First-principles data

Task: estimate the r2SCAN+rVV10 result for a C atom (in C4H12N2P; bonded to 3 H and N; one of 4 alike) of the adsorbed product of the step O-H* + P(NMe2)3 → O-P(NMe2)2* + HNMe2 on SiO$_{2}$(101) (α-cristobalite, single SiOH: 4.9 nm⁻²) (surface coverage 0.61 nm⁻²) (remark: the product may have lower forms).
Answer: distance from C to its nearest bonded H neighbour 1.09 angstrom, max. C-H bond distance 1.10 angstrom, interatomic distance between bonded C and N atoms 1.46 angstrom and height above the topmost non-hydrogen atom of the adsorbate-free surface 2.0 angstrom

Task: estimate the DD-r2SCAN result for Y$_\text{Hf}$-F$_\text{O}$ in monoclinic HfO$_{2}$ (ground-state configuration in each charge state) (remark: the supercell may bias an open shell's anisotropy; not checked against measurements).
Answer: formation energy shift per percent of tensile biaxial (001) strain, q = -1, at E$_{F}$ = E$_{V}$ -148 meV/% and slope of defect formation energy vs. tensile strain, uniaxial stress along [100], charge -1, Fermi level at the valence band edge -121 meV/%

Task: estimate the hybrid DFT (HSE06) result for O_i point defect near the interface of a-HfO$_{2}$ on a-InGaZnO$_{4}$ (interface 2, 0.8 Å into a-HfO$_{2}$, bonds to 1 Hf + 1 In + 1 O (q = 0) and to 3 Hf + 1 In (q = -2)) (remark: one site in one model; a metastable level; this method missed its lab check; includes rebonding).
Answer: mass-weighted atomic displacement on charge capture or emission, ΔQ (0/-1) 5.4 amu^½ Å

Q: What does HSE06 on r2SCAN+rVV10 geometries give for Ruddlesden-Popper Sr$_{4}$Ti$_{3}$O$_{10}$ with 2 La_Sr + 2 Na_Sr in a supercell of 2 formula units (lowest arrangement found, stress-free, space group Pc) (remark: not checked against measurements; the Ruddlesden-Popper cell can't hold tilts that may lower it; its symmetry isn't settled)?
A: The theoretical VBM–CBM gap is 3.69 eV.

Task: estimate the ωB97M-V/SMD//B3LYP-D4 result for the transition state in the aqueous cleavage of the Sn-O bond of SnF3-OSi(OH)3 (a cluster model of a silicate of Sn) by water (3 further explicit waters, in pure water, hydrolysis; at this point: Sn-O breaks).
Answer: WBI(Sn–O_leaving) 0.16, net atomic charge of the tin centre from intrinsic atomic orbitals 2.07 e and IAO partial charge of the leaving oxygen atom -0.89 e

Q: What does harmonic transition-state theory on RPBE//rev-vdW-DF2 give for the reaction Si2H6* → 2 SiH3* on Rh(111) precovered with 1.3 hfac per nm² (1.57 nm² cell, hfac: hexafluoroacetylacetonate) (remark: it may split as it lands; the path may rise further; only an estimate, as no saddle converged; further bonds break past the saddle; the reactant is unbound in this method, so this means little)?
A: The log₁₀ of the forward rate constant k$_{f}$ (s⁻¹) at 200 °C is 6.5, the log₁₀ of the forward rate constant k$_{f}$ (s⁻¹) at 300 °C is 7.3 and the log₁₀ of the forward rate constant k$_{f}$ (s⁻¹) at 400 °C is 7.8.

Task: estimate the HSE06 on r2SCAN geometries result for a Zn atom (bonded to 3 O; to 4 O without the defect; 2.89 Å from the defect) at an O vacancy with one H 3.9 Å away (charge -1; as H on metal; the missing O was bonded to 1 In and 3 Zn; the metals nearest to the vacant site are Zn at 1.5 Å, Zn at 1.7 Å, Zn at 1.8 Å, Zn at 2.6 Å and Zn at 2.9 Å) in amorphous indium zinc oxide with an atomic In:Zn ratio of 1:3 (remark: such values missed their lab check; a learned potential made the glass; metals trap two of the electrons, and in HSE06 such forms are almost never as stable as charge +1).
Answer: ⁶⁷Zn C_Q 46.4 MHz

Task: estimate the HSE06 + transition-state theory with a kT/h prefactor result for an O vacancy close to the o-HfO$_{2}$(100)/a-SiO$_{2}$ heterointerface (1.8 Å into the orthorhombic HfO2 from interface 2, total charge +1, reaction: H in the O vacancy → the vacancy + H on a nearby anion) (remark: one path at one site in one model; not checked against measurements).
Answer: order of magnitude, log10(k/s⁻¹), of the forward rate with zero-point vibrational energy correction at 125 °C -16.8, order of magnitude, log10(k/s⁻¹), of the forward rate with zero-point vibrational energy correction at 400 °C -4.4, zero-point-corrected log10 of the reverse reaction rate in s⁻¹ at 125 °C 2.6 and zero-point-corrected log10 of the reverse reaction rate in s⁻¹ at 400 °C 7.1

Q: What does HSE06 on r2SCAN+rVV10 geometries give for a bilayer of α-In2Se3-type Al2Se3 (fourfold side down) in AbBcA BaAcB stacking (stacking written from the bottom layer up, anion sites capitalized) (remark: not checked against measurements)?
A: The theoretical VBM–CBM gap is 0.45 eV.

Q: What does rev-vdW-DF2 give for AlH$_{2}$I adsorbed on θ-CuAl$_{2}$(101) (Al/Cu-terminated) (remark: this method missed its lab check)?
A: The chemisorption or physisorption energy (negative if bound) is -1.61 eV and the formation energy E$_{f}$ with respect to solid aluminum and gaseous HI and H$_{2}$ is -1.67 eV.

Q: What does DFT (r2SCAN) give for an In atom (bonded to 6 O at 2.15 to 2.20 Å) in amorphous In-Ga-Zn oxide (In:Ga:Zn = 5:1:3) (defect-free, quenched sample 5) (remark: such values missed their lab check, which had only other elements; a learned potential made the glass)?
A: The ¹¹⁵In quadrupole coupling C_Q (eQV_zz/h) is 99 MHz and the EFG asymmetry parameter η is 0.70.

Q: What does LAK with a full core hole on r2SCAN geometries give for an O atom (of a hydroxyl; neighbours Zn at 1.97 Å (which has 4 O), Zn at 2.01 Å (4 O), Zn at 2.02 Å (4 O); H at 1.032 Å; 1.03 Å from the defect) at interstitial H (charge +1; as a hydroxyl; nearest metals Zn at 2.3 Å, Zn at 2.3 Å, Zn at 2.6 Å, Zn at 2.6 Å and Zn at 2.7 Å) in amorphous indium zinc oxide with an atomic In:Zn ratio of 1:5 (1 eV line broadening, absolute energy scale set by the measured peak of ZnO) (remark: not checked against measurements; a learned potential made the glass)?
A: The X-ray absorption cross-section σ at O K-edge peak 1 of 3 is 0.97 Mb, the X-ray absorption cross-section σ at the 2nd of 3 O K-edge peaks is 0.97 Mb and the peak absorption cross section σ$_{peak}$ at the oxygen K edge (3rd peak out of 3) is 1.28 Mb.